Computed values

When cubic As$_3$B$_4$Sb [P$\bar{4}$3m, No. 215] is calculated with DFT-LDA (remark: doubtful: it includes the strain energy of another functional's geometry), the energy of mixing from BSb and BAs in the F-43m structure is 50.37 meV/atom.